Computed values

GaNb6Ti (Amm2) by r2SCAN+rVV10 → density of states N(E) averaged over approximately E_F ± 0.4 eV 0.990 states/eV per atom
Rh2NiAl4 (R-3m), (0001) surface, 13.3 Å film by DFT (PBEsol) → surface energy γ 1.6 J/m^2
Al2Pd2Ce (Cmme), lithium replacing palladium (4-fold site), 1 in 12 by DFT (PBEsol) → cell length a 5.994 Å, unit-cell edge length b 6.006 Å, length of lattice vector c 10.34 Å, mean dopant-site bond length (CN = 4) 2.538 Å, ΔV/V (per-atom volumes) 0.309 %
Pd3RuSc4 (P4/mmm), (1 1 0) surface plane, 11.3 Å film by HSE06 hybrid DFT (remark: doubtful: it includes the strain energy of another functional's geometry) → surface energy γ 1.5 J/m^2